{"formula": "ordered MoSe1.25Te0.75", "sg": "Pm", "case": "neutral missing Te atom (site 2 of 3), 24 atoms per supercell, pure elements as reference", "xc": "r2SCAN+rVV10", "E_f [eV]": 2.6}
{"formula": "BaGa", "sg": "P63/mmc", "case": "neutral Ga-on-Ba antisite, 24-atom cell, Ba-rich", "xc": "r2SCAN", "remark": "doubtful", "E_f [eV]": 0.7}